Calculated properties

HfLu$_2$MgO$_8$Rb$_4$ in Pmma by r²SCAN+rVV10 → total magnetic moment per atom 0.00 μB per atom